{"formula": "rhodium in place of an copper atom in amorphous Cu₅₀Zr₅₀", "case": "mean over sites", "xc": "RPBE on r2SCAN geometries", "remark": "not checked against measurements; a learned potential made the glass; some hops end in hardly any well; sites were chosen for an easy hop of the host's atom", "jump barrier into an adjacent copper vacancy [eV]": 0.82}
{"formula": "ruthenium in place of an copper atom in amorphous Cu₅₀Zr₅₀", "case": "mean over sites", "xc": "DFT-r2SCAN", "remark": "not checked against measurements; a learned potential made the glass; some hops end in hardly any well; only 2 sites gave a value; sites were chosen for an easy hop of the host's atom", "jump barrier into an adjacent copper vacancy [eV]": 1.21}
{"formula": "magnesium in place of an copper atom in amorphous Cu₅₀Ta₅₀", "case": "mean over sites", "xc": "RPBE on r2SCAN geometries", "remark": "not checked against measurements; a learned potential made the glass; only 1 site gave a value; sites were chosen for an easy hop of the host's atom", "jump barrier into an adjacent copper vacancy [eV]": 0.72}
{"formula": "Ti on Cu's site in amorphous Cu50Ta50", "case": "mean over sites", "xc": "PBEsol on r2SCAN geometries", "remark": "not checked against measurements; a learned potential made the glass; only 1 site gave a value; sites were chosen for an easy hop of the host's atom", "jump barrier into an adjacent copper vacancy [eV]": 0.58}